First-principles data

[DFT-PBEsol] perovskite polymorph of PbTiO3, (111) thin film under +2% biaxial strain, SG Cm, pseudocubic a ≤ b ≤ c, monodomain at 0 K, strain held fixed (remark: the same calculation in r2SCAN+rVV10 missed its lab check; the cell is polar, so this may be a frozen ferroelectric's response): average static dielectric constant = 157, static relative permittivity along the film normal = 142, static relative permittivity along the a axis = 212, ε_b(0) = 212, static k value in the c direction = 45.9
[r2SCAN+rVV10] titanium-doped tetragonal-phase Hf0.5Zr0.5O2 (P42/nmc), doping level 12.5% of cation sites, lattice-matched to the polar phase's (111) plane under -2% biaxial strain, own minimum-energy orientation, cation disorder from a single Hf14Zr14Ti4O64 SQS (remark: this method missed its lab check; the tetragonal cell is distorted, and is tetragonal only on average; linear only in small fields): mean static k value at fixed strain = 43.2, clamped out-of-plane static dielectric constant, with the fourfold axis tilted about 55° from the normal = 52.9, lowest principal clamped static permittivity ε^S = 19.3, median principal value of the static relative permittivity tensor, constant strain = 41.2, ε_max^S (static, largest principal value) = 69.0
[hybrid DFT (HSE06)] monoclinic (P21/c) Hf0.75Zr0.25O2 with Gd on 6.25% of the cation sites and compensating vacancies on 1.56% of the O sites, stress-free, one quasi-random Hf23Zr7Gd2O63 cell: mean static k value at fixed strain = 17.4, lowest principal clamped static permittivity ε^S = 15.1, median principal value of the static relative permittivity tensor, constant strain = 17.9, ε_max^S (static, largest principal value) = 19.4
[DFT (LDA)] polar orthorhombic (Pca21) Hf0.5Zr0.5O2 with Sc on 3.12% of the cation sites and F on 1.56% of the anion sites, zero stress, one Zr16Hf15ScO63F special quasirandom structure (SQS): mean static k value at fixed strain = 22.5, ε_a at fixed strain (static, long axis) = 19.9, strain-clamped static dielectric constant ε_bb = 24.5, static k value along the polar c axis at fixed strain = 23.1
[r2SCAN+rVV10 with PBEsol's Born charges and ε∞] B1 MgO in which 2 Mg atoms are replaced by Ti and 4 more by Li, in 16 formula units, lowest-energy arrangement found, stress-free, space group C2/m, pseudocubic axes with a ≤ b ≤ c, single domain at 0 K, clamped strain (remark: this method missed its lab check; r2SCAN+rVV10 misses the rise in permittivity seen in real (Be,Mg)O films): average static dielectric constant = 14.4, static relative permittivity along the a axis = 14.1, ε_b(0) = 14.1, static k value in the c direction = 15.0
[DFT-PBEsol] polar orthorhombic (Pca21) Hf0.5Zr0.5O2 with Al on 9.38% of the cation sites and V on 9.38% of the cation sites, stress-free, one quasi-random Hf13Zr13Al3V3O64 cell (remark: linear only in small fields): mean static k value at fixed strain = 32.5, ε_a at fixed strain (static, long axis) = 32.6, strain-clamped static dielectric constant ε_bb = 30.7, static k value along the polar c axis at fixed strain = 34.0
[DFT-PBEsol] anatase-type TiO2 with Ti-site co-doping by 3 P and 1 Li per 16 formula units, space group P1, lowest-energy configuration sampled, fully relaxed at zero pressure, a ≤ b in the parent anatase frame, single domain, strain held fixed, 0 K (remark: the same calculation in r2SCAN+rVV10 missed its lab check): average static dielectric constant = 30.2, static relative permittivity along the a axis = 36.5, ε_b(0) = 33.3, static k value in the c direction = 20.6
[hybrid DFT (HSE06)] tetragonal (P42/nmc) Hf0.5Zr0.5O2 with K on 6.25% of the cation sites and compensating vacancies on 4.69% of the O sites, stress-free, one quasi-random Hf15Zr15K2O61 cell (remark: the same calculation in r2SCAN+rVV10 missed its lab check; the tetragonal cell is distorted, and is tetragonal only on average): mean static k value at fixed strain = 30.0, lowest principal clamped static permittivity ε^S = 23.7, median principal value of the static relative permittivity tensor, constant strain = 27.4, ε_max^S (static, largest principal value) = 38.8
[DFT (r2SCAN)] P21/c monoclinic phase of Hf0.5Zr0.5O2 with Sr dopants at 6.25% of cation sites and charge-neutralizing O vacancies at 3.12% of sites, lattice-matched to the polar phase's (001) plane under +2% biaxial strain, own minimum-energy orientation, cation disorder from a single Hf15Zr15Sr2O62 SQS (remark: not checked against measurements): mean static k value at fixed strain = 19.1, clamped static ε_⊥ with the long axis and the twofold axis in-plane = 21.1, tr(ε_∞)/3 = 4.57, lowest principal clamped static permittivity ε^S = 16.3, median principal value of the static relative permittivity tensor, constant strain = 19.6, ε_max^S (static, largest principal value) = 21.2
[r2SCAN+rVV10 with PBEsol's Born charges and ε∞] Ba-alloyed rock-salt SrO containing 8 Ba in place of Sr per 16 formula units, one SQS supercell relaxed to zero stress, P1 symmetry, a_pc ≤ b_pc ≤ c_pc, monodomain, fixed-strain response at T = 0 K (remark: this method missed its lab check): average static dielectric constant = 37.8, static relative permittivity along the a axis = 42.0, ε_b(0) = 35.7, static k value in the c direction = 35.9
[DFT (LDA)] anatase-type TiO2 with Ti-site co-doping by 1 Pb and 2 Ta per 16 formula units, space group P1, lowest-energy configuration sampled, fully relaxed at zero pressure, a ≤ b in the parent anatase frame, single domain, strain held fixed, 0 K (remark: the same calculation in r2SCAN+rVV10 missed its lab check; the cell is polar, so this may be a frozen ferroelectric's response; the gap is narrow, which makes responses unsure): average static dielectric constant = 35.2, static relative permittivity along the a axis = 38.2, ε_b(0) = 44.9, static k value in the c direction = 22.4
[r2SCAN+rVV10 with PBEsol's Born charges and ε∞] Ba-substituted BaZrO3 perovskite (1 Ba replacing Zr, 1 O vacancy, 8-f.u. cell), stress-free P1 cell, most stable ordering found, pseudocubic frame with a ≤ b ≤ c, single-domain state at 0 K, strain held fixed (remark: this method missed its lab check; a very soft mode makes the permittivity uncertain along one axis; the cell is polar, so this may be a frozen ferroelectric's response): average static dielectric constant = 47.9, static relative permittivity along the a axis = 38.4, ε_b(0) = 49.9, static k value in the c direction = 55.4
[DFT (LDA)] HfO2 in the monoclinic P21/c structure, Sr content 3.12% of cation sites, oxygen-vacancy content 1.56% compensating and 3.12% uncompensated, per oxygen site, zero stress, one Hf31SrO61 special quasirandom structure (SQS) (remark: not checked against measurements): mean static k value at fixed strain = 18.4, tr(ε_∞)/3 = 5.70, lowest principal clamped static permittivity ε^S = 15.1, median principal value of the static relative permittivity tensor, constant strain = 18.8, ε_max^S (static, largest principal value) = 21.2
[DFT-PBEsol] tetragonal (P42/nmc) Hf0.75Zr0.25O2 with Si on 6.25% of the cation sites, stress-free, one quasi-random Hf23Zr7Si2O64 cell (remark: the same calculation in r2SCAN+rVV10 missed its lab check; the tetragonal cell is distorted, and is tetragonal only on average; the cell is held, and may deform if free): mean static k value at fixed strain = 41.9, lowest principal clamped static permittivity ε^S = 20.7, median principal value of the static relative permittivity tensor, constant strain = 41.9, ε_max^S (static, largest principal value) = 63.1
[r2SCAN+rVV10 with PBEsol's Born charges and ε∞] perovskite BaTiO3 with 1 Mg and 1 W both substituting for Ti per 8 formula units, most stable configuration found, fully relaxed cell, monoclinic Cm, pseudocubic a ≤ b ≤ c, monodomain, constant strain, T = 0 K (remark: this method missed its lab check; the cell is polar, so this may be a frozen ferroelectric's response): average static dielectric constant = 69.1, static relative permittivity along the a axis = 86.5, ε_b(0) = 86.5, static k value in the c direction = 34.4
[r2SCAN+rVV10 with PBEsol's Born charges and ε∞] anatase-type TiO2 with Ti-site co-doping by 1 Zn and 2 Sb per 16 formula units, space group C2, lowest-energy configuration sampled, fully relaxed at zero pressure, a ≤ b in the parent anatase frame, single domain, strain held fixed, 0 K (remark: this method missed its lab check): average static dielectric constant = 37.8, static relative permittivity along the a axis = 45.3, ε_b(0) = 45.3, static k value in the c direction = 22.9
[DFT-PBEsol] monoclinic (P21/c) HfO2 with S on 3.12% of the anion sites, stress-free, Hf32O62S2 cell: mean static k value at fixed strain = 19.4, lowest principal clamped static permittivity ε^S = 16.0, median principal value of the static relative permittivity tensor, constant strain = 20.1, ε_max^S (static, largest principal value) = 22.1
[DFT (LDA)] Lu-doped polar orthorhombic HfO2 (Pca2₁) with Lu on 6.25% of cation sites and charge-compensating vacancies on 1.56% of O sites, (111) film, in-plane biaxial strain +2%, a single quasi-random Hf30Lu2O63 configuration (remark: not checked against measurements): mean static k value at fixed strain = 23.5, static dielectric constant perpendicular to the film plane at constant strain = 22.2, tr(ε_∞)/3 = 5.08, ε_a at fixed strain (static, long axis) = 20.2, strain-clamped static dielectric constant ε_bb = 25.3, static k value along the polar c axis at fixed strain = 25.1
[DFT (LDA)] rock-salt CaO with 8 Sr for Ca in 16 formula units, one quasi-random cell, stress-free, space group P1, pseudocubic axes a ≤ b ≤ c, single domain at 0 K and fixed strain (remark: the same calculation in r2SCAN+rVV10 missed its lab check): average static dielectric constant = 21.0, static relative permittivity along the a axis = 21.8, ε_b(0) = 20.6, static k value in the c direction = 20.7
[DFT (LDA)] perovskite SrZrO3 with 1 Y substituting for Zr and 1 H interstitial per 8 formula units, stress-free P1 cell, most stable ordering found, pseudocubic frame with a ≤ b ≤ c, single-domain state at 0 K, strain held fixed (remark: the same calculation in r2SCAN+rVV10 missed its lab check; the cell is polar, so this may be a frozen ferroelectric's response): average static dielectric constant = 31.6, static relative permittivity along the a axis = 31.8, ε_b(0) = 30.1, static k value in the c direction = 33.0
[hybrid DFT (HSE06)] Hf0.75Zr0.25O2 in the tetragonal P42/nmc structure with Ca replacing 3.12% of the cations, charge-balanced by vacancies on 1.56% of the O sites, zero stress, one Hf23Zr8CaO63 special quasirandom structure (SQS) (remark: the same calculation in r2SCAN+rVV10 missed its lab check; linear only in small fields; functionals disagree widely): mean static k value at fixed strain = 65.6, lowest principal clamped static permittivity ε^S = 19.7, median principal value of the static relative permittivity tensor, constant strain = 80.2, ε_max^S (static, largest principal value) = 96.8
[hybrid DFT (HSE06)] polar Pca2₁ Hf0.5Zr0.5O2 with cation-site fractions of 6.25% Y and 6.25% P, zero stress, one Hf14Zr14Y2P2O64 special quasirandom structure (SQS): mean static k value at fixed strain = 25.4, ε_a at fixed strain (static, long axis) = 20.9, strain-clamped static dielectric constant ε_bb = 23.8, static k value along the polar c axis at fixed strain = 31.6
[r2SCAN+rVV10] (Y, V)-codoped t-HfO2 (P42/nmc) with dopants on 6.25% and 6.25% of cation sites, respectively, zero stress, one Hf28Y2V2O64 special quasirandom structure (SQS) (remark: this method missed its lab check; the tetragonal cell is distorted, and is tetragonal only on average; linear only in small fields): mean static k value at fixed strain = 39.6, lowest principal clamped static permittivity ε^S = 21.1, median principal value of the static relative permittivity tensor, constant strain = 42.6, ε_max^S (static, largest principal value) = 55.1
[DFT-PBEsol] La-doped ferroelectric orthorhombic HfO2 (Pca2_1, 12.5% of cation sites) with charge-compensating vacancies on 3.12% of the O sites and the dopants successively filling adjacent cation planes perpendicular to the a axis, unstrained Hf28La4O62 supercell: mean static k value at fixed strain = 25.0, ε_a at fixed strain (static, long axis) = 21.6, strain-clamped static dielectric constant ε_bb = 26.8, static k value along the polar c axis at fixed strain = 26.5